Q: What does ωB97X-D3(BJ) give for gaseous PbMe2⁺ (doublet, cation of: dimethyllead)?
A: The net atomic charge of lead in the Hirshfeld scheme is 0.85 e, the Hirshfeld charge on each CH3 ligand is 0.07 e, the Hirshfeld spin population ρ_spin(Pb) is 0.52 and the Hirshfeld ρ_s per Me ligand is 0.24.

Task: estimate the ωB97X-D3(BJ) result for gaseous Pb(OH)4⁻ (doublet, anion of: tetrahydroxolead).
Answer: net atomic charge of lead in the Hirshfeld scheme 0.45 e, lowest Hirshfeld charge on a single hydroxo ligand -0.37 e, most positive Hirshfeld partial charge on a single hydroxide ligand -0.35 e, Hirshfeld spin population ρ_spin(Pb) 0.37, minimum Hirshfeld spin population on an OH ligand 0.06 and maximum Hirshfeld spin population (α − β) of one coordinated OH group 0.26

Q: What does ωB97X-D3(BJ) give for gaseous PbH3⁺ (singlet, cation of: lead trihydride)?
A: The net atomic charge of lead in the Hirshfeld scheme is 0.92 e and the partial charge per H atom (Hirshfeld) is 0.03 e.

Q: What does ωB97X-D3(BJ) give for gaseous Pb(OH)2⁺ (doublet, cation of: dihydroxolead)?
A: The net atomic charge of lead in the Hirshfeld scheme is 1.04 e, the Hirshfeld charge on each OH ligand is -0.02 e, the Hirshfeld spin population ρ_spin(Pb) is -0.03 and the integrated spin density per hydroxyl ligand (Hirshfeld partitioning) is 0.51.

Q: What does ωB97X-D3(BJ) give for gaseous PbMe2⁻ (doublet, anion of: dimethyllead)?
A: The net atomic charge of lead in the Hirshfeld scheme is -0.29 e, the Hirshfeld charge on each CH3 ligand is -0.36 e, the Hirshfeld spin population ρ_spin(Pb) is 0.89 and the Hirshfeld ρ_s per Me ligand is 0.06.

Task: estimate the ωB97X-D3(BJ) result for gaseous PbH3 (name: lead trihydride).
Answer: net atomic charge of lead in the Hirshfeld scheme 0.24 e, partial charge per H atom (Hirshfeld) -0.08 e, Hirshfeld spin population ρ_spin(Pb) 0.75 and Hirshfeld spin population on each H atom 0.08

Task: estimate the ωB97X-D3(BJ) result for gaseous PbBr⁻ (triplet, anion of: lead monobromide).
Answer: net atomic charge of lead in the Hirshfeld scheme -0.50 e, net atomic charge of bromine in the Hirshfeld scheme -0.50 e, Hirshfeld spin population ρ_spin(Pb) 1.90 and Hirshfeld spin population ρ_spin(Br) 0.10

Q: What does ωB97X-D3(BJ) give for gaseous PbF4⁻ (doublet, anion of: lead tetrafluoride)?
A: The net atomic charge of lead in the Hirshfeld scheme is 0.59 e, the partial charge per F atom (Hirshfeld) is -0.40 e, the Hirshfeld spin population ρ_spin(Pb) is 0.36 and the Hirshfeld spin population on each F atom is 0.16.

Q: What does ωB97X-D3(BJ) give for gaseous PbO2 (name: lead dioxide)?
A: The net atomic charge of lead in the Hirshfeld scheme is 0.89 e and the partial charge per O atom (Hirshfeld) is -0.44 e.

Q: What does ωB97X-D3(BJ) give for gaseous PbCl4 (name: lead tetrachloride)?
A: The net atomic charge of lead in the Hirshfeld scheme is 0.58 e and the partial charge per Cl atom (Hirshfeld) is -0.14 e.